Crystal & System & Functional & Remark & Segregation energy from a substitutional site in bulk CoSi2 (negative if bound) (most stable site) [eV] \\
\hline
Cu substituting for Si at the coincidence interface of Si-terminated CoSi2(111) with Ti(0001) & one solute atom per 0.86 nm², matched at 7:12 surface cells, rotated by 10.9°, Ti strained by -2.2% and -2.2% & GGA-PBEsol & not checked against measurements; an idealized interface, with no sites tried inside the Ti; the partner has distorted; the interface was relaxed in a higher electronic state & -0.29 \\
Al substituting for Si at the Σ3 (112)[1$\bar{1}$0] symmetric tilt boundary in fluorite CoSi$_{2}$ & one solute atom per 1.04 nm² & RPBE & not checked against measurements & -0.47 \\
Al substituting for Si at the coincidence interface of Si-terminated CoSi2(111) with two sheets of graphene & one solute atom per 1.10 nm², matched at 3:7 surface cells, rotated by 10.9°, graphene strained by 0.1% and 0.1% & RPBE+D4 & not checked against measurements; an idealized interface, with no sites tried inside the graphene & -0.07 \\